According to MACE-MPA-0 (machine-learned potential), InSbSe<sub>4</sub> in P1, #1 (remark: doubtful: it includes the strain energy of another functional's geometry) has an E − E(P2/m ordering) of -18.92 meV/atom.